When the transition state of the gas-phase ligand metathesis of InCl3 with BBr3 yielding InBrCl2 and BBr2Cl (singlet channel, step 1 out of 2) is calculated with ωB97X-D3(BJ), the In-Cl distance (bond that the reaction breaks) is 2.36 Å, the In-Cl Mayer bond order (bond that the reaction breaks) is 0.79, the B-Br distance (bond that the reaction breaks) is 2.00 Å, the B-Br Mayer bond order (bond that the reaction breaks) is 1.05, the In-Br distance (bond that the reaction forms) is 2.72 Å and the In-Br Mayer bond order (bond that the reaction forms) is 0.38.